Formula  Space group  Case  Functional  Result
FeRh4ZnIn2  P4/mmm  -  PBEsol  lowest optical phonon frequency at Γ (imaginary shown as negative) 82.99 cm^-1
BaYSe2F  P4/mmm  -  PET-MAD-S 1.6+D3(BJ) (machine-learned potential)  lowest optical phonon frequency at Γ (imaginary shown as negative) 46.11 cm^-1
Cs₄Cu₂PBi  Amm2, no. 38  -  MACE-MPA-0 (machine-learned potential)  lowest optical phonon frequency at Γ (imaginary shown as negative) 30.58 cm^-1
mercury hafnium nitride HgHfN₂  P3m1, no. 156  -  r2SCAN+D3(BJ)-ATM  lowest optical phonon frequency at Γ (imaginary shown as negative) -69.86 cm^-1
V6WPd  I4/mmm  -  PBEsol  lowest optical phonon frequency at Γ (imaginary shown as negative) 143.5 cm^-1
C₈H₁₀ClN₃O  P1̄, no. 2  -  rVV10  lowest optical phonon frequency at Γ (imaginary shown as negative) 44.36 cm^-1
ordered Hf₀.₅Ti₀.₅Zr₂Sn₂  P4/m, no. 83  -  PBEsol  lowest optical phonon frequency at Γ (imaginary shown as negative) 73.21 cm^-1
C₅FeO₅  C2/c, no. 15  P = 4.5 GPa  PET-OMAD-S+D3(BJ) (machine-learned potential)  lowest optical phonon frequency at Γ (imaginary shown as negative) 50.15 cm^-1
TaPbNO₂  P4/mmm, no. 123  -  PBEsol  lowest optical phonon frequency at Γ (imaginary shown as negative) -241.6 cm^-1
Sr2SnBi2  Immm  -  PET-OMAD-S (machine-learned potential)  lowest optical phonon frequency at Γ (imaginary shown as negative) 49.71 cm^-1
PbWF6  I4/m  -  PBEsol  lowest optical phonon frequency at Γ (imaginary shown as negative) -29.55 cm^-1
CaYCu2Ga  Imm2  -  MACE-MPA-0 (machine-learned potential)  lowest optical phonon frequency at Γ (imaginary shown as negative) 73.64 cm^-1
Ni3AuSe  Pm-3m  -  PET-MAD-S 1.6 (machine-learned potential)  lowest optical phonon frequency at Γ (imaginary shown as negative) -138.5 cm^-1
lutetium zirconium sulfide Lu₂Zr₂S₇  Fd3̄m, no. 227  -  PBEsol  lowest optical phonon frequency at Γ (imaginary shown as negative) -95.28 cm^-1
Sr2Pd3Ag4  Fmmm  -  MACE-MPA-0 (machine-learned potential)  lowest optical phonon frequency at Γ (imaginary shown as negative) 32.48 cm^-1
CoCu3Ni4  P4/mmm  -  EAM (force field)  lowest optical phonon frequency at Γ (imaginary shown as negative) 77.95 cm^-1
LaSeF  P6₃/mmc, no. 194  biaxially strained by +1% in the (0001) plane  PBEsol  lowest optical phonon frequency at Γ (imaginary shown as negative) 78.87 cm^-1; relative permittivity ε_r (electronic contribution, averaged over directions) 6.522; n_avg (long-wavelength limit, mean over directions) 2.554
Zn3Hg2STe4  R3m  -  PBEsol  lowest optical phonon frequency at Γ (imaginary shown as negative) 17.05 cm^-1
AgInPb₅ intermetallic  P4/mmm, no. 123  -  PBEsol  lowest optical phonon frequency at Γ (imaginary shown as negative) 29.73 cm^-1
In₂CoNi₉ intermetallic  P4/mmm, no. 123  -  MACE-MPA-0 (machine-learned potential)  lowest optical phonon frequency at Γ (imaginary shown as negative) 86.59 cm^-1
BiAg₂SbO₄  C2, no. 5  at the lattice parameters of K₂BiSbO₄  r2SCAN  lowest optical phonon frequency at Γ (imaginary shown as negative) 45.42 cm^-1; relative permittivity ε_r (electronic contribution, averaged over directions) 5.070; n_avg (long-wavelength limit, mean over directions) 2.252
rubidium magnesium iridium chloride RbMgIrCl₆  P312, no. 149  -  PET-MAD-S 1.6 (machine-learned potential)  lowest optical phonon frequency at Γ (imaginary shown as negative) 62.36 cm^-1
AgF₂H  R3̄m, no. 166  biaxially strained by -1% in the (0001) plane  PBEsol  lowest optical phonon frequency at Γ (imaginary shown as negative) 106.5 cm^-1; relative permittivity ε_r (electronic contribution, averaged over directions) 2.492; n_avg (long-wavelength limit, mean over directions) 1.579
As₂SeSBr₂  Pm, no. 6  -  PET-OMat-S+D3(BJ) (machine-learned potential)  lowest optical phonon frequency at Γ (imaginary shown as negative) 62.61 cm^-1
Pt4CoAl5  P4/mmm  -  SevenNet-0 (machine-learned potential)  lowest optical phonon frequency at Γ (imaginary shown as negative) -29.92 cm^-1
Zr₈Ir₅RhFe₂ intermetallic  Cm, no. 8  -  PET-OMat-S (machine-learned potential)  lowest optical phonon frequency at Γ (imaginary shown as negative) 49.74 cm^-1
Hg₃SnSTe₃  P3m1, no. 156  -  SevenNet-l3i5 (machine-learned potential)  lowest optical phonon frequency at Γ (imaginary shown as negative) 16.52 cm^-1
PbFI  -  2D slab  HSE06  lowest optical phonon frequency at Γ (imaginary shown as negative) 31.27 cm^-1
Ti₂Sr₂Sb₂OF₂  I4/mmm, no. 139  -  r2SCAN  lowest optical phonon frequency at Γ (imaginary shown as negative) 77.17 cm^-1
Sc4Ni3In  R-3m  -  PBEsol  lowest optical phonon frequency at Γ (imaginary shown as negative) 18.71 cm^-1
Na2Pt3O4  Immm  -  MACE-MPA-0 (machine-learned potential)  lowest optical phonon frequency at Γ (imaginary shown as negative) 57.71 cm^-1
barium hafnium selenide BaHfSe₃  Amm2, no. 38  -  PBEsol  lowest optical phonon frequency at Γ (imaginary shown as negative) 13.93 cm^-1; lowest photon energy hν with α ≥ 10 μm⁻¹ 1.374 eV; R(589 nm) 37.70 %; real refractive index (589 nm) 3.723; Im(ñ) at 589 nm 1.262; real refractive index (193 nm) 2.036